formula, case, theory, remark, solute contribution to the specific grain boundary resistance [fΩ m²], specific resistance [fΩ m²], "average electron reflection coefficient, incident from the (3 -4 0) grain [%]", "average electron reflection coefficient, incident from the (2 -11 10) grain [%]", Landauer conductance per unit area [×10¹⁵ S/m²]
"high-Σ asymmetric grain boundary in fcc Ir (Σ75, 52.2°, planes (3 -4 0)/(2 -11 10)) with interstitial C", "site ranked 113 of 160 from the most stable by a learned potential, 0.9 solute atoms per nm²", LAK + Landauer transport, the same calculation in r2SCAN missed its lab check on pure metals' clean boundaries, 0.062, 0.678, 57.8, 57.1, 0.8471